{"formula": "reduced-density amorphous InGaZnO4 (ρ = 5.53 g cm⁻³)", "case": "O atom (bonded to 3 In and 1 Ga; 3.80 Å from the defect) at interstitial H (charge +1; as a hydroxyl; nearest metals Zn at 2.4 Å, Ga at 2.5 Å, Ga at 2.5 Å, In at 2.6 Å and In at 3.0 Å)", "xc": "r2SCAN meta-GGA", "remark": "not checked against measurements; a learned potential made the glass; without the cell's charged background, about 0.2 eV higher per unit of positive charge; with the core hole its sign may differ", "initial-state O 1s binding-energy shift (relative to its element's mean in the defect-free film) [eV]": -0.15, "initial-state O 1s binding-energy shift (relative to the same atom without the defect) [eV]": 0.02}
{"formula": "amorphous SiO2 with 4.1 OH per nm²", "case": "O atom (in C3H9OSi; bonded to C and Si; accepting an H bond from O) of the adsorbed product of the step O-H* + SiMe3(OMe) → O-SiMe2(OMe)* + CH4, coverage 0.69 per nm²", "xc": "r²SCAN ΔSCF on r²SCAN+rVV10 geometries", "remark": "not checked against measurements; one small patch, and a learned potential made the glass; the surface is metastable, as it has a lower form; the product may have lower forms", "core-level O 1s binding-energy shift (relative to O bonded to C and Si in gaseous SiMe3(OMe)) [eV]": 0.68, "initial-state part of the O 1s shift (relative to O bonded to C and Si in gaseous SiMe3(OMe)) [eV]": 1.45, "final-state (screening) part of the O 1s shift (relative to O bonded to C and Si in gaseous SiMe3(OMe)) [eV]": -0.77}